DFT results

crystal & system & theory & remark & γ$_{surf}$ [J m-2] \\
\hline
(111)-oriented AuCu3-type TbTl$_{3}$ surface & 5.4 Å film & LDA & not the ground state; doubtful: it includes the strain energy of another functional's geometry & 0.77 \\